{"compound": "Al6Ni(0001) surface", "space_group": "R-3", "system": "11.2 Å thin film", "method": "DFT-HSE06", "theoretical band gap [eV]": 0.00}
{"compound": "BiHg4S2Cl5", "space_group": "P2_1", "system": "substitutional zinc on the mercury site (Zn_Hg) (site 2 of 4), site fraction 1/8", "method": "DFT-HSE06", "remark": "doubtful: it includes the strain energy of another functional's geometry", "ΔE_sub [eV]": -1.15}